Computed values

* tetragonal ZrO2 (P42/nmc), clamped to the polar phase's (011) plane at 0% biaxial strain, in its own lowest orientation: r2SCAN+rVV10 effective coordination number around Zr 6.4, d_mean(Zr), bond length 2.149 angstrom, effective coordination number around O 3.2, d_mean(O), bond length 2.149 angstrom